Simulation summary

compound	case	functional	calculated E_gap [eV]
ε-Au3In	ε_biax = +2.25% in the (001) plane	hybrid DFT (HSE06)	0.0